DFT results

[PBE0-D3(BJ)//ωB97X-D3(BJ)] the gas-phase dissociative electron attachment e⁻ + NbO(OMe)3 → Nb(OMe)3⁻ + O (remark: not checked against measurements): thermodynamic threshold (T = 0 K) = 7.51 eV